Calculated properties

crystal & symmetry & case & theory & remark & log₁₀(N_vac/N_host) for a trapped Ar fraction of 0.5 at T = 100 °C & log₁₀(N_vac/N_host) for a trapped Ar fraction of 0.5 at T = 400 °C & log₁₀(N_vac/N_host) for a trapped Ar fraction of 0.5 at T = 800 °C \\
\hline
CoAl & Pm-3m, no. 221 & Ar at a vacancy trap on the Co sublattice & RPBE on rescaled r2SCAN geometries & not checked against measurements; run without spin, though r2SCAN would give the crystal moments; the small cell strains the interstitial, raising its energy & -67.4 & -37.3 & -23.4 \\
RuO2 & P42/mnm & Ar trapped at a vacancy of Ru & DFT (r2SCAN) & not checked against measurements; run without spin, though r2SCAN would give the crystal moments; the small cell strains the interstitial, raising its energy & -68.0 & -37.7 & -23.6 \\
IrO2 & P42/mnm, no. 136 & Ar at a vacancy trap on the Ir sublattice & RPBE on rescaled r2SCAN geometries & not checked against measurements & -57.1 & -32.0 & -20.3 \\
WN & Pm-3m, no. 221 & Ar at a vacancy trap on the W sublattice & RPBE on rescaled r2SCAN geometries & not checked against measurements; the lowest interstitial has a host atom off its site, which may take a high barrier to reach; in the undisturbed crystal it would dissolve less, bind to vacancies much more strongly and perhaps move faster; the small cell strains the interstitial, raising its energy & -75.2 & -41.8 & -26.3 \\